Q: What does HSE06 ΔSCF on r2SCAN+rVV10 geometries give for a surface Hf atom (bonded to 6 O, and to N of the adsorbate; 0.8 Å below the adsorbate-free surface's top heavy atom) beside the adsorbed product of the step SiH(NMe2)3 → SiH(NMe2)2* + NMe2* on clean m-HfO2(-111) (coverage 0.76 × 10¹⁴ cm⁻²) (remark: its lab check passed, but had no case like this; the product may have lower forms; less sure for a transition metal in a compound)?
A: The binding energy offset of the hafnium 4f7/2 photoemission peak from the substrate's own peak is -0.21 eV.